First-principles data

amorphous HfO2 with 6.7 × 10¹⁴ F atoms/cm², reaction F* + HfCl4 → Cl* + HfFCl3, 1.19 nm² slab cell, gas phase at 10 Pa by transition-state theory on HSE06-D3(BJ)//r²SCAN+rVV10 (remark: not checked against measurements; one patch of a glass that a learned potential made; the slab has a lower form) => Arrhenius activation energy of the gaseous product's desorption step, 250 °C 1.83 eV, log10 k in s⁻¹ for the product desorption step at 250 °C 0.6
bare W(110), reaction C2F3O* + H2O → C2HF3O + OH* at a full inhibitor layer of CF3COOH (bound by CF3COOH → C2OF3* + O* + ½ H2; 3.4 per nm²), 1.48 nm² cell by r²SCAN+rVV10 => d_TS(H–C) of the bond formed in the reaction 1.48 Å, d_TS(O–H) of the bond cleaved in the reaction 1.16 Å, O-W interatomic distance at the TS geometry (min. of 3 bonds broken in the reaction) 2.14 Å, longest of the 3 scissile O–W bond lengths in the TS geometry 2.26 Å, C-W interatomic distance at the TS geometry (min. of 3 bonds broken in the reaction) 2.20 Å, longest of the 3 scissile C–W bond lengths in the TS geometry 2.73 Å
clean (0001) facet of Ru, reaction Ru(tmm)(CO)3 → C7H5O3Ru* + H* (by C-H scission; Ru(tmm)(CO)3 = tricarbonyl(trimethylenemethane)ruthenium) at a full inhibitor layer of butylsilane (bound by SiH3(nBu) → SiC4H10* + H2; 6.3 per nm²), cell footprint 1.57 nm² by r²SCAN+rVV10 (remark: not checked against measurements; a surface atom is drawn up, over an unknown barrier; from a constrained structure, not a true saddle; the reference layer relaxed to a lower form) => E_TS − E(separated reactants) 8.16 eV, E_a from the adsorbed state 8.55 eV, E_TS(inhibited) − E_TS(uninhibited), each at its best site 11.79 eV
TiN(100) (clean surface), dicarbonyl(cyclopentadienyl)(ethyl)ruthenium adsorbed on a full inhibitor layer of bis(dimethylamino)dimethylsilane (bound by SiMe2(NMe2)2 → SiC4H12N* + C2H6N*; 1.1 per nm²), cell footprint 1.78 nm² by transition-state theory on rev-vdW-DF2//r²SCAN+rVV10 (remark: not checked against measurements; its electronic state is in doubt; with estimated vibrations) => Arrhenius activation energy for molecular desorption (250 °C) 0.69 eV, lg(k_des/s⁻¹), molecular desorption, T = 150 °C 10.8, lg(k_des/s⁻¹), molecular desorption, T = 250 °C 12.4
non-crystalline SiO2 with 4.1 surface OH groups per square nanometer, reaction O-[C3H9Si]* + Co(iPr-amd)2 → O-Co(iPr-amd)* + [C3H9Si]iPr-amd (Co(iPr-amd)2 = bis(N,N'-diisopropylacetamidinato)cobalt) at a full inhibitor layer of (dimethylamino)trimethylsilane (bound by SiMe3(NMe2) + H* → SiC3H9* + C2H7N; 2.8 per nm²), less one molecule per cell,, cell footprint 1.45 nm² by ωB97M-V//r²SCAN+rVV10 (remark: not checked against measurements; a higher saddle may lie on the way; an unconfirmed saddle; one patch of a glass that a learned potential made; the slab has a lower form) => E_TS − E(separated reactants) 2.07 eV, E_a from the adsorbed state 3.00 eV
clean (111) facet of Cu, reaction [C6H6N]* + Ru(EtCp)(dmpd) → dmpd* + [C6H6N]Ru(EtCp) (Ru(EtCp)(dmpd) = (2,4-dimethylpentadienyl)(ethylcyclopentadienyl)ruthenium) at a full inhibitor layer of aniline (bound by aniline → C6H6N* + ½ H2; 5.4 per nm²), cell footprint 1.48 nm² by optB88-vdW//r²SCAN+rVV10 (remark: not checked against measurements; a surface atom is drawn up, over an unknown barrier; from a constrained structure, not a true saddle) => E_TS − E(separated reactants) 2.87 eV, E_a from the adsorbed state 3.53 eV
clean (110) facet of Mo, reaction [C4H9S]* + AlCl3 → Cl* + [C4H9S]AlCl2* at a full inhibitor layer of butanethiol (bound by BuSH → C4H9S* + ½ H2; 5.9 per nm²), less one molecule per cell,, 1.54 nm² slab cell, gas phase at 10 Pa by transition-state theory on optB88-vdW//r²SCAN+rVV10 (remark: not checked against measurements; from a constrained structure, not a true saddle; the rate leaves out the wait in a deeper state, so may be far too fast; the top may be a constrained point on the way into the layer; with estimated vibrations) => common logarithm of the forward reaction rate coefficient (per second, from the adsorbed state) at 250 °C 7.1
non-crystalline Al2O3 with 7.2 surface OH groups per square nanometer, reaction O-H* + MoO2Cl2 → O-MoO2Cl* + HCl at a full inhibitor layer of octylphosphonic acid (bound by OctPO3H2 → OctPO3H2*; 4.5 per nm²), less one molecule per cell,, 1.11 nm² slab cell, gas phase at 10 Pa by transition-state theory on ωB97M-V//r²SCAN+rVV10 (remark: not checked against measurements; from a constrained structure, not a true saddle; one patch of a glass that a learned potential made; the reference layer relaxed to a lower form; the slab has a lower form; the top may be a constrained point on the way into the layer; with estimated vibrations) => log10(net TOF / s⁻¹) at 250 °C, without competing reactions -1.6, log10(net TOF / s⁻¹) at 400 °C, without competing reactions -1.3, log10(net TOF / s⁻¹) at 550 °C, without competing reactions -1.1